| compound | symmetry | system | method | remark | result |
|---|---|---|---|---|---|
| Bi2Pd | Fm-3m | - | r2SCAN+SOC | - | density of states within about 0.2 eV of the Fermi level 0.377 states/eV per atom; mean Fermi velocity 6.371 10⁵ m/s |
| Pt2B | - | slab model of the (010) surface, thickness of about 8 Å, with substitution of the outermost Pt by Pd | LDA | doubtful | density of states within about 0.2 eV of the Fermi level 0.344 states/eV per atom |
| HfTa2Mn3 | P4/mmm | - | r2SCAN | - | density of states within about 0.2 eV of the Fermi level 0.539 states/eV per atom; spin polarisation near the Fermi level -47.98 %; largest spin moment on one atom 0.280 μB |
| PtPdZn4 | - | slab model of the (100) surface, ≈8-Å-thick layer with the outermost Zn substituted by Cd, indices in the ordered crystal's lattice basis | v2-sregTM | - | density of states within about 0.2 eV of the Fermi level 0.345 states/eV per atom |
| Rh2In3 | - | slab model of the (0001) surface, slab thickness of about 11 Å | HSE06 | - | density of states within about 0.2 eV of the Fermi level 0.444 states/eV per atom |
| Sc4AgCu | P4/mmm, no. 123 | - | vdW-DF-cx | - | density of states within about 0.2 eV of the Fermi level 1.741 states/eV per atom; largest spin moment on one atom 0.000 μB |
| (10-11)-oriented hcp Ag surface | - | 8.8 Å thin film | PBEsol | - | density of states within about 0.2 eV of the Fermi level 0.291 states/eV per atom |
| (110)-oriented WCrFeAl surface | F-43m, no. 216 | 4.1 Å thin film | HSE06 | - | density of states within about 0.2 eV of the Fermi level 0.521 states/eV per atom; spin polarisation near the Fermi level 53.17 %; largest spin moment on one atom 3.238 μB |